Calculated properties

| Compound | System | Functional | Wiberg bond index (WBI) for the Zr-N bond to the departing group | IAO charge on the central Zr atom [e] | Leaving-nitrogen IAO charge [e] | Wiberg bond order of the new Zr–O bond |
|---|---|---|---|---|---|---|
| intermediate in the aqueous cleavage of the Zr-N bond of ZrF3-NH2 (a cluster model of the oxidised surface of a nitride of Zr) by HF with H3O⁺ | 3 further explicit waters, etchant at 1 mol/L, its parts already together, a path on which the metal first binds the new group; at this point: with the bond whole and a new group other than water on the metal | ωB97M-V/SMD//B3LYP-D4 | 0.35 | 1.92 | -0.81 | 0.37 |